Calculated properties

Compound, Symmetry, System, Functional, Remark, "Trace of the relaxation volume tensor for q = -1, E_F at the VBM [Å3]", "Relaxation volume for q = -1, E_F at the CBM [Å3]"
alpha-Al2O3, R-3c, "Hf on Al's site next to interstitial H, in its lowest form at each charge", HSE06, not checked against measurements, 15.1, 6.9